First-principles data

crystal & system & theory & remark & C 1s BE (vs. E_vac of the adsorbate-free surface, one-point calibration to experiment) [eV] \\
\hline
a-Al2O3 (7.2 OH/nm²) & C atom (bonded to 3 C) of intact adsorbed benzaldehyde, at a coverage of 0.90/nm² & PBEsol ΔSCF on r2SCAN+rVV10 geometries & its lab check passed, but had no case like this; one small patch, and a learned potential made the glass; the surface is metastable, as it has a lower form; less sure, as electrons probably drifted into a level that the hole pulls down & 290.91 \\